r²SCAN run on KOsOBr4, substitutional strontium on the potassium site (Sr_K) in a sheet, 1 in 4 (remark: doubtful: the cells may be in different spin or electronic states, so their differences needn't come from the stated change) finished: net spin moment of the cell = 1.621 μB
LDA run on monoclinic Mo4S5Te3 (Pm, monoclinic), substitutional antimony on the tellurium site (Sb_Te) (site 1 of 3), 1 in 6 (remark: doubtful: the cells may be in different spin or electronic states, so their differences needn't come from the stated change) finished: net spin moment of the cell = 0.000 μB, largest spin moment on one atom = 0.000 μB
r2SCAN+D3(BJ) run on W2S3Te (P2/m), neutral Te-on-W antisite (next to 5 S and 1 Te), 24-atom cell (remark: doubtful: the moment doesn't fit the electron count, so bands are partly filled on this k-mesh) finished: net spin moment of the cell = 0.591 μB, largest spin moment on one atom = 0.187 μB
BEEF-vdW run on trigonal CdO (P3m1, trigonal), substitutional aluminum on the cadmium site (Al_Cd) (site 2 of 6), 1 in 24 (remark: doubtful: the moment doesn't fit the electron count, so bands are partly filled on this k-mesh) finished: net spin moment of the cell = 0.544 μB, largest spin moment on one atom = 0.013 μB
r²SCAN run on zero-dimensional perovskite Cs4PbBr6 (R-3c, rhombohedral), substitutional indium on the lead site (In_Pb), 1 in 4 finished: net spin moment of the cell = 1 μB, largest spin moment on one atom = 0.392 μB
GGA-PBEsol run on orthorhombic BaO8Cl2 (Fddd, orthorhombic), neutral hydrogen interstitial (H_i), 44-atom cell finished: net spin moment of the cell = 1 μB, largest spin moment on one atom = 0.219 μB
LDA+U run on CoCNO2H5Cl2 (C2/c), neutral Co vacancy, 48-atom cell finished: net spin moment of the cell = 11 μB, largest spin moment on one atom = 2.913 μB
GGA-PBEsol run on cubic Hf3TiO8 (P-43m, cubic), substitutional fluorine on the oxygen site (F_O) (3-fold site), 1 in 16 finished: net spin moment of the cell = 1 μB, largest spin moment on one atom = 0.340 μB
MS0 run on double perovskite La2ZnTiO6, substitutional chlorine on the oxygen site (Cl_O) (site 3 of 3), 1 in 24 finished: net spin moment of the cell = 1 μB, largest spin moment on one atom = 0.802 μB
r²SCAN run on CsSr2Nb3O10 (P4/mmm), Ir substituting for Nb (6-fold site), 1 in 6 finished: net spin moment of the cell = 2 μB
SOGGA run on trigonal Pb6S5Te (P-3m1, trigonal), substitutional antimony on the sulfur site (Sb_S) (site 2 of 3), 1 in 15 (remark: doubtful: the moment doesn't fit the electron count, so bands are partly filled on this k-mesh) finished: net spin moment of the cell = 0.757 μB, largest spin moment on one atom = 0.080 μB
r²SCAN run on Sn2GeSi3N8 (Cm), C substituting for N (site 1 of 6), 1 in 16 finished: net spin moment of the cell = 0.998 μB, largest spin moment on one atom = 0.295 μB
GGA-PBEsol run on rhombohedral CdCN2 (R-3m, rhombohedral), substitutional vanadium on the cadmium site, 12.5% V finished: net spin moment of the cell = 3 μB, largest spin moment on one atom = 2.217 μB
optB88-vdW run on orthorhombic Li3BrI2 (Imm2, orthorhombic), substitutional selenium on the iodine site (Se_I), 1 in 18 finished: net spin moment of the cell = 1 μB, largest spin moment on one atom = 0.708 μB
SOGGA run on hexagonal Ru2CoCu (P-6m2, hexagonal), neutral antisite copper on the cobalt sublattice (Cu_Co), 36-atom cell (remark: doubtful) finished: net spin moment of the cell = 7.198 μB
AM05 run on K2NiF4-type Ca2SiO4 (I4/mmm), Sb substituting for Si, 1 in 5 finished: net spin moment of the cell = 0.969 μB, largest spin moment on one atom = 0.288 μB
HSE12 run on rhombohedral BiFeO3 (R3c, rhombohedral), substitutional hafnium on the bismuth site (Hf_Bi), 1 in 6 finished: net spin moment of the cell = 1 μB
vdW-DF2 run on monoclinic NbSeI3 (C2/c, monoclinic), substitutional phosphorus on the selenium site (P_Se), 1 in 8 finished: net spin moment of the cell = 1 μB, largest spin moment on one atom = 0.357 μB
r²SCAN run on orthorhombic LaGaO3 (Pnma, orthorhombic), substitutional copper on the gallium site (Cu_Ga), 1 in 8 finished: net spin moment of the cell = 2 μB, largest spin moment on one atom = 1.013 μB
LDA run on Sr2CaI6, neutral iodine vacancy (V_I) (next to 3 Sr) in a sheet, 45-atom cell (remark: doubtful) finished: net spin moment of the cell = 0.000 μB, largest spin moment on one atom = 0.000 μB
r²SCAN run on monoclinic InAl2BP4 (Pm, monoclinic), substitutional tin on the phosphorus site (Sn_P) (site 4 of 4), 1 in 16 (remark: doubtful) finished: net spin moment of the cell = 0.500 μB, largest spin moment on one atom = 0.078 μB
r2SCAN+D3(BJ) run on tetragonal ZrGe5N8 (I-4, tetragonal), neutral nitrogen vacancy (V_N) (next to 3 Ge), 28-atom cell finished: net spin moment of the cell = 1 μB, largest spin moment on one atom = 0.126 μB
BEEF-vdW run on monoclinic NiBiF5 (C2/c, monoclinic), substitutional aluminum on the nickel site (Al_Ni), 1 in 4 (remark: not the ground state) finished: net spin moment of the cell = 5 μB, largest spin moment on one atom = 1.490 μB
WC run on monoclinic AsNbO4 (P2_1, monoclinic), neutral arsenic vacancy (V_As), 24-atom cell finished: net spin moment of the cell = 1 μB, largest spin moment on one atom = 0.150 μB